First-principles data

Within PBEsol, SrAgSCl in P4/nmm (-1.2% uniaxial strain along [001]) (remark: doubtful) is found to have an average high-frequency dielectric constant of 5.954 and a n_avg (long-wavelength limit, mean over directions) of 2.440.
Ca4PBiO in I4mm, No. 107 was studied in PBEsol (remark: doubtful), where its average high-frequency dielectric constant equals 9.462 and its n_avg (long-wavelength limit, mean over directions) equals 3.076.